Calculations on a substitutional cadmium impurity at the gallium site in Heusler Co2MnGa (1 in every 8 substituted) with SevenNet-0 (machine-learned potential) yield a substitution energy of 2.18 eV.

Calculations on a substitutional tantalum impurity at the titanium site (site 2 of 2) in ordered Hf0.25Ti0.75O2 (space group Immm) (1 in every 9 substituted) with PET-OMat-S (machine-learned potential) yield a substitution energy of 0.15 eV.

With MACE-MPA-0 (machine-learned potential), we obtain for silver on a lattice site in bcc elemental iron (1 in every 32 substituted) a substitution energy of 1.71 eV.

With WC, we obtain for a substitutional iron impurity at the titanium site in HfTiN (space group Cmmm) (1 in every 8 substituted) (remark: doubtful: it includes the strain energy of another functional's geometry) a substitution energy of 2.19 eV.

With PET-MAD-S 1.6 (machine-learned potential), we obtain for a substitutional tantalum impurity at the tungsten site in ordered W0.5Mo0.5O3 (space group Cmcm) (1 in every 4 substituted) a substitution energy of -0.84 eV.

Calculations on a substitutional indium impurity at the molybdenum site (site 2 of 2) in TiMoN2 (space group P3m1) (1 in every 8 substituted) with LAK (remark: doubtful: it includes the strain energy of another functional's geometry) yield a substitution energy of 2.97 eV.

With PBEsol, we obtain for Ta substituting for Nb in BaNb3O6 (space group R3m) (1 in 9) a substitution energy of -0.05 eV.

Calculations on Hg substituting for Al in Ga2AlPAs2 (space group I-4m2) (1 in 5) with PBE+D3(BJ) (remark: doubtful: it includes the strain energy of another functional's geometry) yield a substitution energy of 2.01 eV.

With SevenNet-0 (machine-learned potential), we obtain for Cl substituting for S (site 2 of 6) in Mg2Pb3SnS6 (space group P3m1) (1 in 18) a substitution energy of -0.72 eV.

With LDA, we obtain for a substitutional iodine impurity at the tellurium site (site 2 of 4) in NbWTe4 (space group Cm) (1 in every 24 substituted) (remark: doubtful: it includes the strain energy of another functional's geometry) a substitution energy of -0.92 eV.

With optB88-vdW, we obtain for a substitutional silicon impurity at the nitrogen site (site 7 of 8) in YSc5In2N8 (space group R3m) (1 in every 24 substituted) (remark: doubtful: it includes the strain energy of another functional's geometry) a substitution energy of 5.67 eV.

Calculations on Ge substituting for As in zinc-blende AlAs (space group F-43m) (1 in 27) with PBE yield a substitution energy of 1.91 eV.

With PET-OMat-S (machine-learned potential), we obtain for Al substituting for Pt in FePtPd2Ni4 (space group P4mm) (1 in 4) a substitution energy of -1.58 eV.

Calculations on a substitutional tin impurity at the aluminum site in ordered ScIn0.5Al0.5O3 (space group R3) (1 in every 4 substituted) with LAK (remark: doubtful: it includes the strain energy of another functional's geometry) yield a substitution energy of 5.78 eV.

With MACE-MPA-0+D3(BJ) (machine-learned potential), we obtain for Te substituting for Br in KBr (space group R-3m) (under -2.4% of biaxial strain in the (111) plane, 1 in 16) a substitution energy of 3.41 eV.

Calculations on Ba substituting for Y in YSc2N3 (space group C2/m) (1 in 5) with MACE-MPA-0 (machine-learned potential) yield a substitution energy of 5.99 eV.

With PBE, we obtain for a substitutional phosphorus impurity at the silicon site (site 4 of 4) in ordered Si0.5Ge0.5 (space group Pm) (1 in every 16 substituted) a substitution energy of 0.36 eV.

Calculations on a substitutional germanium impurity at the indium site (site 1 of 5) in In5GaP6 (space group Pm) (1 in every 10 substituted) with LDA yield a substitution energy of 1.00 eV.

With MACE-MPA-0 (machine-learned potential), we obtain for a substitutional carbon impurity at the nitrogen site in Ti2InN MAX phase (1 in every 8 substituted) a substitution energy of 1.53 eV.

With LDA, we obtain for a substitutional sulfur impurity at the chlorine site in zirconium(III) chloride (space group P63/mcm) (1 in every 18 substituted) (remark: doubtful: it includes the strain energy of another functional's geometry) a substitution energy of 0.44 eV.

Calculations on a substitutional chlorine impurity at the sulfur site (site 3 of 3) in alpha′-digallium trisulfide (space group Cc) (1 in every 18 substituted) with r2SCAN yield a substitution energy of 0.96 eV.

Calculations on a substitutional iron impurity at the cobalt site (site 1 of 2) in alpha-dicobalt silicide (1 in every 16 substituted) with PBEsol yield a substitution energy of 0.30 eV.

With PBEsol, we obtain for Si substituting for P (next to 4 Ga) in Ga5AlP6 (space group C222) (1 in 12) a substitution energy of 1.75 eV.

With PBEsol, we obtain for a substitutional chlorine impurity at the sulfur site in platinum disulphide (space group P-3m1) (-0.8% biaxial strain in the (0001) plane, 1/18 doping) (remark: doubtful: it includes the strain energy of another functional's geometry) a substitution energy of 0.59 eV.

Calculations on Bi substituting for Sn (next to 3 Ge and 1 Sn) in Sn3Ge2Si (space group P3m1) (1 in 12) with PBE yield a substitution energy of 0.66 eV.

Calculations on a substitutional germanium impurity at the aluminum site (next to 6 Al, 2 Cu, 2 Mo and 2 Ta) in TaMoCuAl5 (space group P4/mmm) (1 in every 20 substituted) with PBEsol yield a substitution energy of -0.12 eV.

Calculations on Ga substituting for Al (3-fold site) in Al2NP (space group P3m1) (under -0.5% of biaxial strain in the (0001) plane (on the ordered crystal's own axes), 1 in 18) with PBE (remark: doubtful: it includes the strain energy of another functional's geometry) yield a substitution energy of 1.21 eV.

With r2SCAN+rVV10, we obtain for a substitutional zinc impurity at the mercury site (next to 3 S and 1 Te) in Hg3S2Te (space group P3m1) (1 in every 12 substituted) a substitution energy of -0.99 eV.

With MACE-MPA-0 (machine-learned potential), we obtain for a substitutional silicon impurity at the arsenic site in orthorhombic Cu3AsS4 (1 in every 4 substituted) a substitution energy of -1.88 eV.

Calculations on a substitutional rubidium impurity at the barium site in BaPtSi3 (space group I4mm) (1 in every 5 substituted) with PBEsol yield a substitution energy of 2.32 eV.

Calculations on gallium on a lattice site in hcp elemental lithium (1 in every 36 substituted) with SCAN (remark: doubtful: it includes the strain energy of another functional's geometry) yield a substitution energy of -0.87 eV.

With WC, we obtain for Sn substituting for P in Na4HgP2 (space group R-3m) (1 in 8) (remark: doubtful: it includes the strain energy of another functional's geometry) a substitution energy of 1.38 eV.